First-principles data

KBaSb (F-43m, No. 216)
functional: SOGGA
electron effective mass: 0.22 mₑ

Cd2ZnS2Se (P3m1, No. 156)
functional: LDA
electron effective mass: 0.10 mₑ

KTaO3 (Pm-3m)
functional: mBJ+SOC
electron effective mass: 0.51 mₑ
measured: electron mass 0.8 m_e (perovskite, density-of-states, Seebeck coefficient)

Sn3N4 (Pnma)
functional: HSEsol+SOC
electron effective mass: 0.14 mₑ

MgScAlTe4 (I-4, No. 82), +1% uniaxial strain along [110]
functional: r²SCAN
electron effective mass: 0.58 mₑ

AgC6F5 (Cmcm, No. 63)
functional: HSE06+D3
electron effective mass: 1.47 mₑ

MnSe (R-3m, No. 166)
functional: GGA-PBEsol
remark: doubtful
electron effective mass: 0.71 mₑ

zinc-blende MgSe (F-43m, No. 216), +3.38% shear strain between [001] and [110]
functional: HSE
electron effective mass: 0.20 mₑ

Fe2P2O7 (P2_1/c, No. 14)
functional: r²SCAN
remark: doubtful
electron effective mass: 7.49 mₑ

MgCdO2 (P4/nmm, No. 129)
functional: GGA-PBEsol
electron effective mass: 0.22 mₑ

BaMgF4 (Cmcm, No. 63), +3% uniaxial strain along [010]
functional: GGA-PBEsol
electron effective mass: 0.51 mₑ

MgAlInSiO6 (R3)
functional: BEEF-vdW
electron effective mass: 0.35 mₑ